Computed values

tetragonal Rh2CoBi (space group I4/mmm, tetragonal) by DFT-r2SCAN → DOS within ~0.2 eV of E_F 0.371 states/eV per atom, mean magnitude of the group velocity on the Fermi surface 5.448 10⁵ m/s, spin polarisation near the Fermi level 4.60 %, G_Hill 58.31 GPa, Hill-averaged Young's modulus 156.7 GPa, second-order elastic constant C11 215.5 GPa